First-principles data

Calculations on S migration by the interstitial mechanism in NiSi (space group Pnma) (at rest S takes a site of Ni and pushes that atom out) with r2SCAN+rVV10 on rescaled r2SCAN geometries (remark: not checked against measurements; the small cell strains the saddle, raising its energy; the barrier within one plane is at rougher settings; an unconverged hop may be higher; a lower path may have been missed) yield a classical (100) in-plane migration barrier (no ZPE) of 1.51 eV and an Em in the (100) plane (incl. r2SCAN ZPE) of 1.51 eV.